Compound	Symmetry	Case	Method	Lowest optical phonon at the zone centre (negative if imaginary) [cm⁻¹]
BaGaAlSe₄ (barium gallium aluminum selenide)	P4/nbm, #125	-0.75% (001) biaxial strain	DFT-PBEsol	31.22